Calculated properties

MgCdZnHgS₄ [Pmm2], lattice fixed to that of MgCdZnHgSe₄ | DFT (PBEsol) | elastic Debye temperature: 249.6 K
strontium tin titanium oxide SrSnTi₂O₆ [R3] | DFT (PBEsol) | elastic Debye temperature: 397.4 K